With DFT-r2SCAN, we obtain for an In atom (bonded to 6 O; 3.06 Å from the defect) at interstitial H (charge -1; as a hydroxyl; nearest metals Zn at 2.5 Å, In at 2.8 Å, In at 3.0 Å, In at 3.1 Å and Zn at 3.2 Å) in a-In–Ga–Zn–O with cation ratio In:Ga:Zn = 2:1:2 (remark: not checked against measurements; a learned potential made the glass; metals trap two of the electrons, and in HSE06 such forms are almost never as stable as charge +1; without the cell's charged background, about 0.2 eV higher per unit of positive charge; with the core hole its sign may differ) an initial-state contribution to the In 1s binding energy shift from the average over In atoms in the defect-free film of 0.27 eV and a ΔEB(In 1s, initial state) with respect to the same site in the defect-free cell of -0.01 eV.
With binary-encounter-Bethe (BEB) theory on G0W0 levels//ωB97X-D3(BJ), we obtain for gaseous OPh (name: phenoxyl radical) (remark: not checked against measurements) a total electron ionization cross section at 70 eV of 14.6 Å², a total electron ionization cross section at 100 eV of 14.4 Å², a total electron ionization cross section at 200 eV of 11.6 Å², a total electron ionization cross section at 500 eV of 6.91 Å² and a total electron ionization cross section at 1000 eV of 4.21 Å².
With LAK on r2SCAN geometries, we obtain for a Zn atom (neighbours O at 1.94, 2.00 and 2.00 Å; H at 1.61 Å; nearest metal Ga at 2.81 Å; 1.61 Å from the defect) at an O vacancy with one H 2.2 Å away (charge -1; as H on metal; the missing O was bonded to 1 In, 1 Ga and 1 Zn; the metals nearest to the vacant site are In at 1.6 Å, Ga at 1.7 Å, Zn at 2.5 Å, Zn at 2.7 Å and Ga at 3.7 Å) in amorphous InGaZnO4 (remark: such values missed their lab check; a learned potential made the glass; metals trap two of the electrons, and in HSE06 such forms are almost never as stable as charge +1) an electric quadrupole interaction constant C_Q(⁶⁷Zn) of 17.8 MHz and an electric field gradient asymmetry parameter of 0.71.
With r2SCAN+rVV10, we obtain for an O atom (in C4O4W; bonded to C; one of 4 alike) of the adsorbed product of the step W(CO)5* → W(CO)4* + CO* (earlier: W(CO)6 dissociates at its bond to CO) on adsorbate-free Al(111) (areal coverage of 0.91 per square nanometer) (remark: the product may have lower forms) a d_O-C of 1.15 Å and a height above the topmost non-hydrogen atom of the adsorbate-free surface of 4.1 Å.
Calculations on the (V_O + V_O) complex in baddeleyite-type hafnium(IV) oxide (at O sites with 4 Hf neighbors (average 2.20 Å) and 3 Hf neighbors (average 2.08 Å), spin moment 1 μB in the +1 charge state and 0 μB in the 0 charge state) with DFT-HSE06 (remark: such energies were too low in their lab check) yield a vertical emission energy for radiative electron capture at charge state +1 of 0.81 eV and a vertical electron photoionization energy of the defect in charge state 0 of 2.36 eV.
Calculations on a Si vacancy near the interface of SiO2 on Si(111) (1.5 Å into the Si from interface 2, at a site bonded to 4 Si, Fermi level at the VBM of Si, against Si) with HISS (remark: one site in one model; the defect moves or rebonds away from this site; not checked against measurements) yield a defect formation energy in charge state +2 of 4.05 eV and a defect formation energy in charge state +1 of 3.73 eV.
With r2SCAN + T-matrix and Boltzmann transport, we obtain for Ru on Si's site in 4H-SiC (P63mc) (4H polytype, hexagonal (h) Si site, charge +1, 1 unpaired electron, no free-carrier scattering, averaged over directions) (remark: this method missed its lab check on dopants that give free carriers; the defect's scattering is probably a little low; leaves out scattering by the defect's spin or reorientation; rough, as its electronic state depends on the k-points; sensitive to a small gap between the defect's levels) a defect concentration at which κ_latt(300 K) is 10% below its defect-free value of 1.5e+18 cm^-3 and a defect concentration at which κ_latt(300 K) is 50% below its defect-free value of 4.6e+19 cm^-3.
Calculations on CaTiO3 (perovskite, 8 f.u. cell, 2 Na in place of Ca, 2 Ta in place of Ti) (one SQS supercell relaxed to zero stress, P1 symmetry, apc ≤ bpc ≤ cpc, monodomain, fixed-strain response at T = 0 K) with r2SCAN+rVV10 with PBEsol's Born charges and ε∞ (remark: this method missed its lab check; the perovskite cell's tilts and polarity may come from its cation order; the cell is polar, so this may be a frozen ferroelectric's response; r2SCAN+rVV10 overestimates undoped CaTiO3's permittivity) yield an effective dielectric constant along the a axis over a ±1 MV/cm field range of 119, a ΔPa at E = 1 MV/cm (stiffer polarity) of 8.98 μC cm⁻² and an energy storage density at 1 MV/cm along the a axis, in the stiffer sense of 3.97 J/cm³.
With r2SCAN-D4/SMD//B3LYP-D4, we obtain for the aqueous oxidation of the Ge-H bond of Ge(GeH3)3-H (a cluster model of germanium) by H2O2 with F⁻ (one-step oxidation by 1 molar preassociated etchant with 3 added explicit waters) (remark: this method missed its lab check; the change with temperature is unreliable; B3LYP-D4 and ωB97M-V disagree, so the saddle may be misplaced; ωB97M-V's barriers for Ge and SiGe are far above those from measured etch rates) a log₁₀(k_TST/s⁻¹) per bond (80 °C, [preassociated etchant] = 1 M) of -1.4.
With DFT-r2SCAN, we obtain for Ni interstitial in a-ZrO2 (charge: 0, configurational average over supercells) (remark: not checked against measurements; a learned potential made the glass) a ΔE‡ for 10 Å migration from the lowest-energy site of 1.82 eV.
With optB88-vdW//rev-vdW-DF2, we obtain for the reaction HCOOH* → CHOH* + O* on Ru(10-15) precovered with 1.2 dmpd per nm² (1.69 nm² cell, dmpd: 2,4-dimethylpentadienyl) (remark: the same calculation in rev-vdW-DF2 missed its lab check on clean surfaces' barriers; any barrier to entering the layer is left out) a transition-state energy relative to the gas-phase reactant of -0.49 eV.
Calculations on the elementary step HCOOH* → COOH* + H* on C6H6-covered Mo(110) with 1.7 preadsorbed C6H6 per nm² (in-plane cell area 1.75 nm²) with harmonic transition-state theory on r2SCAN+rVV10//rev-vdW-DF2 (remark: the same calculation in rev-vdW-DF2 missed its lab check on clean surfaces' barriers; the barrier may be too high, as the path starts above the reactants' lowest state; any barrier to entering the layer is left out) yield a log10 γ (reaction probability per gas-phase collision with the surface, no blocking by the layer, 300 °C) of 0.0.
With DFT-r2SCAN, we obtain for Bi on As's site at the Ga core of the Frank partial of vacancy type in GaAs (F-43m) (Burgers vector 1/3⟨111⟩, line along ⟨110⟩, fault plane (111), lowest core structure found, one defect per 16.0 Å of line) a nearest-neighbour distance of Bi in the bulk, charge state 0 of 2.64 Å, a Lowdin charge of Bi, bulk defect in charge state 0 of 0.20 e and a bulk defect relaxation volume (q = 0) of 15.7 Å^3.
With DFT-HSE06, we obtain for Y on Hf's site next to a vacancy of O in HfZrO4 (Pc) (an ordered alloy, in its lowest form at each charge) (remark: the supercell may bias an open shell's anisotropy; its two charges lie on unlike sites or axes; not checked against measurements) a thermodynamic transition level ε(0/-1) relative to the valence band maximum at a hydrostatic volumetric strain of -1.5% of 4.342 eV, a thermodynamic transition level ε(0/-1) relative to the valence band maximum at a hydrostatic volumetric strain of +1.5% of 4.317 eV, a thermodynamic transition level ε(0/-1) relative to the valence band maximum under -2% biaxial strain in the (001) plane of 4.400 eV, a thermodynamic transition level ε(0/-1) relative to the valence band maximum under +2% biaxial strain in the (001) plane of 4.254 eV, an ε(0/-1) − E_VBM under [100] uniaxial stress at -1% strain of 4.311 eV and an ε(0/-1) − E_VBM under [100] uniaxial stress at +1% strain of 4.345 eV.
With transition-state theory on r2SCAN+rVV10, we obtain for the etch step (*Ge)2Ge(OH)2 + HF(g) → (*Ge)GeF(OH)2 + *GeH (HF breaking the Ge-Ge back bond; once the site has reacted with 1 H2O) on germanium (100) surface in the 2×1 reconstruction with one hydrogen atom at each end of every dimer (simulation cell of 1.28 nm²) (remark: this method missed its lab check on barriers) a log10 of the reaction rate per free site in s⁻¹ from the gas phase at 1 Torr and 25 °C of -17.2, a log10 of the reaction rate per free site in s⁻¹ from the gas phase at 1 Torr and 250 °C of -8.6, a log10 of the reaction rate per free site in s⁻¹ from the gas phase at 1 Torr and 600 °C of -4.0, a common logarithm of the rate coefficient in s⁻¹ for crossing the barrier from the adsorbed state at 25 °C of -16.2, a common logarithm of the rate coefficient in s⁻¹ for crossing the barrier from the adsorbed state at 250 °C of -3.6 and a common logarithm of the rate coefficient in s⁻¹ for crossing the barrier from the adsorbed state at 600 °C of 3.2.
With r2SCAN+rVV10, we obtain for a wurtzite Al0.67Sc0.33N(0001) film sandwiched between two Mo(110) electrodes under short-circuit boundary conditions (8 cation planes thick, ordered alloy with zigzag chains of the rarer cation, bcc Mo strained to fit the film, abrupt single-domain model, with W in place of the metal of the electrode's first plane at its top interface, polarized away from the top interface, planes counted from the interface that the polarization points away from) (remark: not checked against measurements) a DOS(EF) of cation plane 7 of 0.011 per eV per cation and a DOS(EF) of cation plane 8 of 0.054 per eV per cation.
With r2SCAN+rVV10, we obtain for the band of the wag of NH2 bonded to Hf and Si (mixed with the symmetric N-C stretch of CH3 bonded to N; one mode per cell) at the reacting site after the step N-H* + Hf(NMe2)4 → N-Hf(NMe2)3* + HNMe2 on (10-10)-oriented β-Si3N4 with 4.5 NH2 and 4.5 NH surface species per nm² (in-plane cell area of 1.3 nm²) (remark: not checked against measurements; the product may have lower forms) an integrated IR absorption intensity per cell, polarised along the surface normal of 79 km/mol.
Calculations on InSb (F-43m) with Ge on 1.56% of the Sb sites (2.3×10²⁰ cm⁻³) (periodic array of neutral dopants, at the undoped r2SCAN+rVV10 lattice, no spin-orbit coupling) with TASK on r2SCAN geometries (remark: not checked against measurements) yield a number of free holes per dopant atom of 1.
Calculations on Tc_Al in AlN (aluminium nitride) (net magnetization 5 μB (q = -1), 4 μB (q = -2)) with DD-r2SCAN yield a mass-weighted lattice relaxation ΔQ between the -1 and -2 charge states of 3.06 amu^½ Å and a max. atomic displacement, -1/-2 of 0.28 Å.
Calculations on an O atom (bonded to 2 Ga and 1 Zn at 1.84 to 1.97 Å) in amorphous oxide of Ga and Zn in the atomic ratio 1:2 (quenched, defect-free, sample ID 6) with LAK on r2SCAN geometries (remark: such values missed their lab check; a learned potential made the glass) yield a C_Q (e²qQ/h) of ¹⁷O of 5.39 MHz.
With HSE06 at r2SCAN's lattice, we obtain for the (N_O + V_Al) complex in rhombohedral lanthanum aluminium oxide (R-3c) (charge +1, C1 symmetry, local vibrational mode: the highest of 2, mainly a stretch of O-N) (remark: its lab check passed, but had no case like this) a harmonic vibrational wavenumber of 1181 cm⁻¹.
Calculations on the etch reaction FeF3(s) + 2 CH4(g) → FeF(CH3)2(g) + 2 HF(g) of FeF3 (bulk) (R-3c) with r2SCAN+rVV10 yield a net reaction energy per atom removed of 5.51 eV.
With transition-state theory with Eckart tunneling on r2SCAN-D4//ωB97X-D3(BJ), we obtain for the vapor-phase ligand metathesis of InCl3 with GeH4 giving InHCl2 and GeH3Cl (remark: not checked against measurements) a log10(k∞/cm³ molecule⁻¹ s⁻¹) at 100 °C of -23.6, a log10(k∞/cm³ molecule⁻¹ s⁻¹) at 200 °C of -21.3, a log10(k∞/cm³ molecule⁻¹ s⁻¹) at 300 °C of -19.7 and a log10(k∞/cm³ molecule⁻¹ s⁻¹) at 400 °C of -18.6.
Calculations on the reaction H2* → 2 H* on Ir(211) precovered with 2.2 hfac per nm² (1.82 nm² cell, hfac: hexafluoroacetylacetonate) with RPBE//rev-vdW-DF2 (remark: the saddle is mainly another motion than the bond's breaking; the clean surface's value is doubtful; the clean surface's cell may differ in width) yield a ΔΔE_TS (covered − clean, each vs. gas phase) of 0.00 eV.